Calculated properties

[DFT-LDA] CoNbTaTi in F-43m: ΔHf = -0.12 eV atom⁻¹
[DFT (r2SCAN)] GaKOTe in Pmm2: ΔHf = -1.15 eV atom⁻¹
[MACE-MPA-0 (machine-learned potential)] HfNbCoSi2 in I-4m2: ΔHf = -0.30 eV atom⁻¹
[mBEEF] cubic SrTiO3 in Pm-3m, -1.2% biaxial strain in the (111) plane: computed minimum direct energy gap = 2.653 eV [measured: unstrained SrTiO3 (Pm-3m): smallest direct gap 3.74 eV (photoelectrolysis quantum efficiency)]